Simulation summary

* SnSTe [F-43m]: HSE12 (remark: doubtful) computed band gap E_g 0.5 eV
* D022 Pd₃In, +2% biaxial strain parallel to (110): PET-OMAD-S (machine-learned potential) cell volume per atom 16 Å3/atom
* MgCdPt2In2 [P-4m2], +2% biaxial strain in the (001) plane: r2SCAN meta-GGA (remark: without LO-TO splitting) highest phonon wavenumber at q = 0 (without LO–TO splitting) 249 cm-1
* Tl₃OCl [C2/m]: r²SCAN+rVV10 enthalpy of formation -0.8 eV/atom
* ordered In₀.₂₅Al₀.₇₅As₀.₅P₀.₅ [P3m1]: r2SCAN meta-GGA computed smallest direct gap 2.003 eV
* Mg₅CdO₆ [P4/mmm]: r2SCAN meta-GGA cell volume per atom 10 Å3/atom
* CoRu₃ [C2/m]: DFT-LDA computed band gap E_g 0.0 eV
* LaZnPO [R3̄m], uniaxial strain ∥ [112̄0]: -4.5%, transverse dimensions constant: HSE06 hybrid DFT computed band gap E_g 1.8 eV [experimental value: unstrained LaZnPO (phase not stated): optical gap = 1.7 eV (direct allowed; weak absorption tail below 3 eV, assigned with bulk data and calculations, optical absorption)]
* HfSSe [P3m1], P = 2 GPa: vdW-DF2 cell volume per atom 25 Å3/atom
* Ti₄SiN₃ [R3̄m]: DFT (PBEsol) enthalpy of formation -1.6 eV/atom
* TiGeO₄ [Pmn2₁]: r2SCAN meta-GGA cell volume per atom 10 Å3/atom
* ordered GeS₀.₅Te₀.₅Se [Cm], using the Si₂STeSe₂ cell parameters: r²SCAN+D3(BJ) lowest q = 0 optical phonon frequency ν_opt (minus sign if imaginary) 55.31 cm-1
* AgIn₂S₃I [Cm]: MACE-MPA-0+D3(BJ) (machine-learned potential) enthalpy of formation -0.6 eV/atom
* Sr2MnSnO6 [I4/m], -1.2% biaxial strain in the (001) plane: DFT (PBEsol) lowest q = 0 optical phonon frequency ν_opt (minus sign if imaginary) 82.84 cm-1
* Zr₂PdAl₂ [P4/mbm]: HISS DOS within ~0.2 eV of E_F 0.260 states/eV per atom
* CoRh₃As₄ [Pm]: r2SCAN meta-GGA DOS within ~0.4 eV of E_F 0.473 states/eV per atom, highest Gamma-point phonon wavenumber of the calculated cell 286.7 cm-1, alloy formation enthalpy from the Pnma parent compounds RhAs and CoAs 17.08 meV/atom